compound & symmetry & system & functional & remark & result \\
\hline
CoPTe & Pca2$_1$ & (010)-oriented surface, 11.6 Å slab & DFT (r2SCAN) & - & calculated E$_g$^dir 0.620 eV \\
CuRh$_6$Mg$_5$ & C2/m & Au at the Rh position (Au$_\text{Rh}$) (next to 2 Cu, 6 Mg and 6 Rh), on 1 of 12 sublattice sites & DFT (r2SCAN) & - & density of states within about 0.4 eV of the Fermi energy 0.690 states/eV per atom \\
Ti2SbS & R3m & As substituting for Sb, 1 in 16 & DFT (r2SCAN) & - & substitution energy E$_{sub}$ -0.63 eV \\
LT-PtTiGe & - & Se at the Ti position (Se$_\text{Ti}$), on 1 of 8 sublattice sites & MACE-MPA-0+D3(BJ) (machine-learned potential) & - & substitution energy E$_{sub}$ 2.46 eV \\
NiSc$_2$Mg & P4/mmm & neutral H interstitial (H$_\text{i}$), 32 atoms per supercell & optPBE-vdW & - & density of states within about 0.4 eV of the Fermi energy 0.781 states/eV per atom \\
MoHfO$_4$ & Cmmm & - & PBEsol+DMFT & - & largest local d moment surviving at long times in the paramagnet 1.803 Bohr magnetons; largest equal-time local magnetic moment of any d shell 2.169 Bohr magnetons \\
Fe$_3$As & P6$_3$/mmc & (0001)-oriented surface, 4.2 Å slab & DFT (PBEsol) & - & density of states within about 0.2 eV of the Fermi energy 0.749 states/eV per atom; degree of spin polarisation around E$_F$ 2.37 %; maximum site-projected spin moment 2.173 Bohr magnetons \\
ordered SrMg$_2$Sn$_{1.5}$Ge$_{0.5}$ & C222 & As at the Sn position (As$_\text{Sn}$) (4-fold site), on 1 of 9 sublattice sites & MS-B86bl & - & density of states within about 0.4 eV of the Fermi energy 0.253 states/eV per atom \\
MnTa$_4$ & I4/m & (110)-oriented surface, 10.2 Å slab & r²SCAN+rVV10 & - & E$_{vac}$ − E$_F$ 4.26 eV \\
Au$_4$HfSc & C2/m & - & DFT (PBEsol) & without LO-TO splitting & highest Γ-point phonon frequency 238 cm⁻¹ \\
CuZrSi & Pnma & (001)-oriented surface, 7.2 Å slab & DFT (PBEsol) & - & density of states within about 0.2 eV of the Fermi energy 0.848 states/eV per atom \\
Fe3C-type Pt$_3$Si & - & (100)-oriented surface, 13.8 Å slab & DFT (r2SCAN) & - & average nearest-neighbour interatomic distance 2.357 Å; z$_{max}$ − z$_{min}$ of the slab's atomic positions 12.86 Å; smallest interatomic separation 2.265 Å \\
SrBa$_3$N$_2$FBr & Pm & - & DFT (PBEsol) & doubtful & directional harmonic mean hole mass ⟨1/m$_h$*⟩⁻¹ 4.266 m₀ \\
CoCr$_2$Ge & F-43m & - & DFT (r2SCAN) & doubtful & formation energy 0.23 eV/atom \\
SnPd$_6$La$_2$ & P-3m1 & - & mBEEF & doubtful: it includes the strain energy of another functional's geometry & formation energy -0.86 eV/atom \\
Ga2TeS & - & sheet & DFT (LDA) & - & electron effective mass 0.20 m₀ \\